DFT results

| Crystal | System | Method | Remark | Result |
|---|---|---|---|---|
| amorphous SiO2 slab bearing 4.1 OH per square nanometer of surface | band of the Si-O stretch of O bonded to Hf and Si (mixed with the symmetric Hf-O stretch of O bonded to Hf and Si; motion of the slab's own bonds; the highest in wavenumber of 3 such; one mode per cell) at the reacting site after the step O-H* + (O)2HfCl2* → (O)3HfCl* + HCl (earlier: HfCl4 binds at O-H and loses Cl as HCl, then the grafted group loses Cl as HCl to another O-H), supercell cross-section 1.5 nm² | r2SCAN+rVV10 | one small patch, and a learned potential made the glass; the product may have lower forms | average length of the bonds undergoing the stretching vibration 1.608 angstrom; Cartesian IFC between the bonded atoms in the bond direction 26.3 eV/Å²; relative contribution of the named vibration to the band 55 % |
| Si(100)-(2×1), with one H on each dimer atom | band of the O-C stretch of CH3 bonded to O (mixed with the skeletal bend at Si bonded to C, two O and Si; 3 modes per cell) at the reacting site after the step Si-H* + Si(nPr)(OMe)3 → Si-Si(nPr)(OMe)2* + MeOH, 1.2 nm² cell | PBEsol | the product may have lower forms | average length of the bonds undergoing the stretching vibration 1.418 angstrom |
| β-Si3N4(0001) covered with NH2 (6.0 nm⁻²) and NH (6.0 nm⁻²) | band of the antisymmetric N-H stretch of weakly hydrogen-bonded NH2 bonded to Si (one mode per cell) at the reacting site after the step N-H* + SiH3(NiPr2) → N-SiH3* + HNiPr2, supercell cross-section 1.5 nm² | PBEsol | the product may have lower forms | average length of the bonds undergoing the stretching vibration 1.023 angstrom |
| hydroxylated m-HfO2(-111) (2.3 terminal OH and 2.3 μ-OH per nm²) | band of the O-H stretch of OH bonded to Hf (one mode per cell) at the reacting site before the step OH* + aniline → NHPh* + H2O, supercell cross-section 1.3 nm² | r2SCAN+rVV10 | - | average length of the bonds undergoing the stretching vibration 0.961 angstrom; Cartesian IFC between the bonded atoms in the bond direction 49.7 eV/Å² |